[PBEsol] Pb2FeTeO6 (Fm-3m): energy of formation = -1.15 eV per atom
[PET-MAD-S 1.6 (machine-learned potential)] monoclinic GeSi11 (#8): energy of formation = 0.00 eV per atom
[PBE] luzonite-type In3GaAs4 (#215) (remark: doubtful: it includes the strain energy of another functional's geometry): energy of formation = -0.24 eV per atom
[MACE-MPA-0 (machine-learned potential)] monoclinic molybdenum tungsten silicide MoW3Si8 (#12): energy of formation = -0.40 eV per atom